## SiC in P6_3mc, double Shockley stacking fault (6,2) on (0001), 4H polytype, Zhdanov notation read towards the Si face, 3% compressive strain normal to the plane, including the work against that constant stress
HSE06 on r2SCAN geometries results
fault-induced potential step ΔV (electron potential energy), crossing towards the cation face: -0.358 eV